First-principles data

A defect pair of a Mg dopant on a Zn site and an Ag dopant on a Zn site (Mg_Zn–Ag_Zn) in wurtzite zinc oxide (charge 0, spin 1/2, about C1 symmetry, nucleus: Ag with 4 O at 2.08 to 2.29 Å, part of the defect and with the most spin) was studied in DD-PBE0 on HSE06 geometries (remark: transition-metal guests' couplings missed their lab check; the orbital term is left out, and may be large), where its isotropic component of the silver-107 hyperfine tensor equals 56.3 MHz and its axial component b of the ¹⁰⁷Ag hyperfine tensor (A∥ = A_iso + 2b) equals -25.9 MHz. An Ag dopant on an Al site (Ag_Al) in wurtzite aluminum nitride (P6_3mc, No. 186) (charge -1, spin 1/2, about C3v symmetry, nucleus: Ag with 4 N at 2.14 to 2.18 Å, part of the defect, 2.14 Å from the atom with the most spin) was studied in PBEsol on HSE06 geometries (remark: transition-metal guests' couplings missed their lab check; the orbital term is left out, and may be large), where its isotropic component of the silver-107 hyperfine tensor equals 31.7 MHz and its axial component b of the ¹⁰⁷Ag hyperfine tensor (A∥ = A_iso + 2b) equals -24.9 MHz.